{"formula": "OH-terminated m-HfO2(-111) (terminal OH: 2.3 nm⁻², bridging OH: 2.3 nm⁻²)", "case": "surface Hf atom (bonded to 6 O and H; 1.9 Å below the adsorbate-free surface's top heavy atom; one of 2 alike) beside reacted B2H6 (rearranged), at a coverage of 0.76/nm²", "xc": "r2SCAN+rVV10", "remark": "other products may be lower", "shortest bond length Hf-O [Å]": 2.00, "longest bond length Hf-O [Å]": 2.26, "bond length Hf-H [Å]": 2.32}